Calculations on interstitial K near the interface of HfO2/SiO2 on Si(001) (model 2) (3.2 Å into the amorphous SiO2 from interface 4, the lower (001) face of Si against SiO2, bonded to 5 O at charge +1) with TASK (remark: one site in one model; shallow levels aren't counted) yield a thermodynamically stable charge state across the entire band gap of Si of 1 e.